Hf2Se (space group P63/mmc) by r2SCAN+rVV10 → theoretical electronic band gap 0.00 eV
cinnabar mercuric telluride by r2SCAN+D4 → crystal density 8.66 g/cm³, decomposition energy (negative if stable) 23 meV/atom [experiment: HgTe (zincblende, F-43m): density = 8.12 g/cm³ (calculated from unit cell)]
Zn3WN4 (space group Pmn21) by r2SCAN → crystal density 7.43 g/cm³, decomposition energy (negative if stable) -188 meV/atom, cohesive energy 4.36 eV per atom
tetragonal TiAg4S4 (space group I-42m) by r2SCAN+rVV10 → volume per atom 20.3 Å³/atom
trigonal zinc titanium nitride (space group P3m1) by HSE06+D3 → formation energy per atom -0.99 eV per atom
Ba2MgH6 (space group P-3m1) by the study of doping limits (r2SCAN, against HSE06's band edges) → p-type Fermi-level pinning energy above the valence-band maximum 2.14 eV, n-type doping limit below the CBM 0.16 eV
tetragonal AlCsS2 (space group I-42d) by HSE06 → theoretical electronic band gap 4.65 eV
hexagonal HgPdBa (space group P63/mmc) by r2SCAN → formation energy per atom -0.64 eV per atom
hexagonal Be2Hf (space group P6/mmm) by r2SCAN → volume per atom 13.1 Å³/atom
trigonal CaBa2H6 (space group P-3m1) by r2SCAN → crystal density 3.66 g/cm³, cohesive energy 2.84 eV per atom
CaRe4Al8 (space group I4/mmm), interstitial H by r2SCAN → binding energy Eb of one inserted H atom 0.40 eV, relaxation volume Ω_rel of an interstitial hydrogen atom 1.0 Å^3, net cell magnetic moment change ΔM for one added H atom 0.00 μ_B
trigonal Al3YC3 (space group P-31m) by r2SCAN → formation energy per atom -0.28 eV per atom